## Si (Fd-3m, no. 227), interstitial Cu at the Frank partial of vacancy type, Burgers vector 1/3⟨111⟩, line along ⟨110⟩, fault plane (111), core structure: 5/7 ring, with every atom fourfold, one defect per 15.4 Å of line
DFT-r2SCAN results
Cu nearest-neighbour distance at the dislocation core (q = +1): 2.28 Å
Löwdin Q(Cu), core site, charge state +1: 0.78 e
distance from the dislocation core center to the most stable site, q = +1: 1.8 Å
Voronoi excess volume, before segregation, of its most favourable core site at charge +1: 2.8 %

## rutile TiO2 (P42/mnm), Hg on Ti's site, charge -2, atom: O with 2 Ti at 1.86 to 1.87 Å and 1 Hg at 2.14 Å, 2.1 Å from the defect
DFT-r2SCAN results
QTAIM atomic charge of O in the ground state: -1.08 e
change in O Bader charge relative to the perfect crystal: 0.09 e

## gaseous Sb(CF3)2, name: bis(trifluoromethyl)antimony
binary-encounter-Bethe (BEB) theory on G0W0 levels//ωB97X-D3(BJ) results
remark: not checked against measurements
ionization rate constant Kiz for Maxwellian electrons at Te = 2 eV: 1.9e-16 m³/s
ionization rate constant Kiz for Maxwellian electrons at Te = 3 eV: 1.6e-15 m³/s
ionization rate constant Kiz for Maxwellian electrons at Te = 5 eV: 1.2e-14 m³/s
ionization rate constant Kiz for Maxwellian electrons at Te = 10 eV: 7.1e-14 m³/s

## bare α-Al2O3(0001), F atom (bonded to Si, and to Al of the surface) of intact adsorbed SiF2, coverage 0.73 per nm²
r²SCAN ΔSCF on r²SCAN+rVV10 geometries results
remark: not checked against measurements; partly dissociated, with a bond stretched by over 18%; at best metastable, as a reacted form is lower
ΔBE(F 1s) vs. F bonded to Si in SiF2(g): -1.44 eV
F 1s binding-energy shift excluding final-state relaxation, relative to F bound to Si in gaseous SiF2: 0.06 eV
final-state term of ΔBE(F 1s) vs. gas-phase SiF2 (reference F bonded to Si): -1.50 eV

## zinc-blende InP (F-43m, no. 216), arsenic dopant on an indium site (AsIn), charge +1, spin 1/2, about Td symmetry, nucleus: In with 4 P at 2.55 to 2.61 Å, 2.61 Å from the atom with the most spin, mean of 12 alike
DFT-HSE06 results
atomic spin population (Voronoi partitioning): 0.006 electrons
Nd↑ − Nd↓ in the atom's PAW sphere: 0.003 electrons

## Cl at the coincidence boundary between Ru (0001) and WC-prototype TaN (0001) terminated by N, one solute atom per 1.01 nm², matched at 16:13 surface cells, rotated by 13.9°, TaN strained by 2.2% and 2.2%
DFT-r2SCAN results
remark: not checked against measurements; an idealized interface, with no sites tried inside the TaN; the fracture surfaces are metastable
surface segregation energy, substitutional solute in bulk Ru to the Ru fracture surface, negative if bound: -6.35 eV

## (-111)-oriented monoclinic ZrO2 after surface hydroxylation (4.5 × 10¹⁴ OH/cm² in bridging sites), C atom (bonded to 3 H and C; one of 4 alike) of intact adsorbed Hf(NEtMe)4, coverage 0.75 per nm²
r²SCAN ΔSCF on r²SCAN+rVV10 geometries results
remark: its lab check passed, but had no case like this; at best metastable, as a reacted form is lower; a bond of the surface opens
EB(C 1s) (adsorbate-free surface E_vac = 0, calibrated to one experimental line): 289.37 eV

## hexagonal wurtzite Ga0.67Sc0.33N(0001) slab between the Al-terminated (001) surfaces of two NiAl electrodes shorted together, 8 cation planes thick, ordered alloy with zigzag chains of the rarer cation, CsCl-type NiAl strained to fit the film, abrupt single-domain model
PBEsol on r²SCAN+rVV10 geometries results
remark: the same calculation in r2SCAN+rVV10 missed its lab check; includes any change in the interface's bonding
n-type SBH difference between polarization states (away from minus toward the electrode): -0.93 eV